Formula	Space group	System	Theory	Remark	Result
sapphire (alumina)	-	bismuth atom occupying an aluminum lattice site, ground-state configuration in each charge state	HSE06	the supercell may bias an open shell's anisotropy; not checked against measurements	lowest of the three principal elastic dipole components, charge +1, Fermi level pinned to the VBM (positive = lattice dilation) 23.3 eV; middle eigenvalue of the elastic dipole tensor, charge state +1, EF at the valence band maximum (positive for lattice expansion) 23.8 eV; largest principal elastic dipole component, q = +1, Fermi level referenced to and set at the VBM (positive sign for lattice dilation) 23.8 eV
clean Ru(0001) surface	-	(cyclopentadienyl)tris(dimethylamido)hafnium adsorbed on a full inhibitor layer of hexanethiol (bound by HexSH → C6H13S* + ½ H2; 5.7 per nm²), 1.57 nm² cell	optB88-vdW//r2SCAN+rVV10	not checked against measurements	E_ads of the molecule (negative = bound) -0.65 eV
WGe2 (tungsten digermanide)	Pnma, orthorhombic	r2SCAN structure, axes b < a < c	HSE06	-	⟨vF⟩ 4.65 ×10⁵ m/s
InGaZnO4	P2/m	interstitial S, with its cations ordered, in the lowest form on its migration path	r²SCAN	a rival form or path lies close; not checked against measurements	algebraically smallest eigenvalue of Pij, the elastic dipole tensor, in the 0 charge state (positive if the crystal expands) 18.6 eV; second-largest principal component of the elastic dipole tensor for charge state 0 (positive if the defect expands the lattice) 19.9 eV; largest principal value of the elastic dipole tensor in charge state 0 (positive for lattice expansion) 34.0 eV
reaction AlCpCl* → Al(Cp)* + Cl* on Al-terminated θ-CuAl2(001)	-	-	optB88-vdW//rev-vdW-DF2	this method puts whole depositions too far uphill	ΔE_rxn (species adsorbed separately) 0.15 eV
HfO2 (hafnia)	Pca2_1, orthorhombic	O monovacancy (VO), charge -1, spin 1/2, on the O site with 4 Hf at a mean 2.18 Å, about C1 symmetry, nucleus: Hf with 7 O at 2.03 to 2.26 Å, 5.86 Å from the atom with the most spin	PBEsol on HSE06 geometries	the electron may be partly the host's own	Voronoi atomic spin population ρ 0.004 electrons
the gas-phase reaction AlMe2(NiPr2) → AlHMe2 + iPrN=CMe2	-	-	transition-state theory on r2SCAN-D4//PBE0-D3(BJ)	not checked against measurements; the saddle lies below the separated products	log10[k∞(200 °C)/s⁻¹] 0.5; log10[k∞(300 °C)/s⁻¹] 2.7; log10[k∞(400 °C)/s⁻¹] 4.3
amorphous Ga-Zn-O with Ga:Zn = 5:1	-	Ga atom (neighbours O at 1.87, 1.87, 1.94 and 1.95 Å; H at 1.68 Å; nearest metal Ga at 2.83 Å; 1.68 Å from the defect) at an O vacancy holding two H (charge 0; as two H on metals; the missing O was bonded to 2 Ga and 2 Zn; nearest metals Zn at 1.8 Å, Ga at 2.0 Å, Ga at 2.1 Å, Zn at 2.3 Å and Ga at 3.3 Å)	r2SCAN ΔSCF	not checked against measurements; a learned potential made the glass	Ga 2p core-level shift (CLS) from the mean Ga binding energy in the pristine film -0.23 eV
diamond cubic Si	Fd-3m	interstitial Na, charge +1, no free-carrier scattering, 1e20 defects/cm³	HSE06 (partly with r2SCAN force constants) + T-matrix and Boltzmann transport	the same calculation in r2SCAN missed its lab check on dopants that give free carriers	κ_lat(200 K) 196 W/(m K); κ_lat(400 K) 88.8 W/(m K); κ_lat(600 K) 58.7 W/(m K)
the reaction Si3H8* + Br* → SiH3SiH2SiH2* + HBr* on Si-terminated ZrSi2(021) (axes c < a < b)	-	-	harmonic transition-state theory on RPBE//rev-vdW-DF2	-	log10 of the site-normalized backward rate constant in s⁻¹ at unit coverages, 300 °C 3.4
the aqueous cleavage of the Ti-O bond of Ti(OH)2F-OTi(OH)3 (a cluster model of TiO2) by H3PO4	-	3 further explicit waters, etchant at 1 mol/L, a path on which the metal first binds the new group	PBE0-D3(BJ)/SMD//B3LYP-D4	this method missed its lab check; no saddle was found, so a constrained structure stands in for it; includes the metal's uptake of water; the metal may hold too few waters; forms with a further bridge, which can be much lower, were left out	free energy at 25 °C of the third activated complex (cleavage of the Ti-O bond) with the separated reactants taken as zero 2.7 kJ mol⁻¹
amorphous Si3N4 with 4.3 NH2 and 4.3 NH per nm²	-	reaction Ru(chd)(CO)3 → RuC9H8O3(NH2)* (in which the surface's Si-N bond parts, with what it took from the surface in brackets; Ru(chd)(CO)3 = tricarbonyl(1,3-cyclohexadiene)ruthenium) at a full inhibitor layer of acetic acid (bound by AcOH + NH2* → C2H3O2* + NH3; 4.3 per nm²), less one molecule per cell,, 1.16 nm² cell	HSE06-D3(BJ)//r2SCAN+rVV10	not checked against measurements; its edge-sharing tetrahedra may be unusually reactive; one patch of a glass that a learned potential made; the slab has a lower form	ETS relative to the separated reactants 0.57 eV; activation energy Ea referenced to the adsorbed state 1.32 eV; transition-state destabilization by the inhibitor (positive if raised), inhibited minus uninhibited surface at their respective best sites -0.23 eV; reaction energy with the products still adsorbed, referenced to the separated reactants -0.92 eV
zinc blende Ge0.5Si0.5	F-43m, cubic	Nb-on-Si substitution (NbSi)	r2SCAN with HSE06 band edges	less sure for a partly filled d or f shell	(-/0) defect level above the top of the valence band 0.50 eV; (-/0) defect level below the bottom of the conduction band 0.59 eV
amorphous Ga-Zn-O with Ga:Zn = 1:1	-	O atom (bonded to 2 Ga and 1 Zn; 2.62 Å from the defect) at an O vacancy holding one H (charge -1; as H on metal; the missing O was bonded to 2 Ga and 2 Zn; nearest metals Zn at 1.9 Å, Ga at 2.1 Å, Ga at 2.1 Å, Zn at 2.2 Å and Zn at 3.2 Å)	LAK on r2SCAN geometries	such values missed their lab check; a learned potential made the glass; metals trap two of the electrons, and in HSE06 such forms are almost never as stable as charge +1	¹⁷O NMR quadrupolar coupling parameter C_Q 5.53 MHz
gas-phase reaction PH2(NCO) → PH2 + NCO	-	-	a collision-limit estimate on r2SCAN-D4//PBE0-D3(BJ)	not checked against measurements	upper bound on log10(k∞/s⁻¹) at 200 °C -18.9; upper bound on log10(k∞/s⁻¹) at 300 °C -12.5; upper bound on log10(k∞/s⁻¹) at 400 °C -8.0
CH3CH(CH3)NCCH3 adsorbed on Al/Ni-terminated NiAl(110)	-	-	rev-vdW-DF2	-	net adsorbate charge (Bader partitioning of the electron density) -0.60 e; ΔWF on adsorption, 0.94 nm² per adsorbate -1.06 eV; highest unscaled harmonic adsorbate frequency ω_max 3037 cm^-1